Computed values

| formula | space group | theory | density of states at the Fermi energy [per eV per atom] |
|---|---|---|---|
| Ni₂CoSc₄ | R3̄m | r2SCAN | 0.50 |
| IrTlO₃ | R3̄ | r2SCAN+rVV10 | 0.26 |